Computed values

a V_O + NH complex near the a-SiO2/a-InGaZnO4 interface (within non-crystalline InGaZnO4, 6.4 Å from interface no. 1) was studied in r²SCAN (remark: one site in one model; shallow levels aren't counted; the passivant doesn't stay bonded at the defect; includes a wider rearrangement of the stack), where its thermodynamically stable charge state with E_F at the valence band maximum of amorphous InGaZnO4 equals 4 e and its stable defect charge for the Fermi level at the bottom of the conduction band of amorphous InGaZnO4 equals 0.00 e.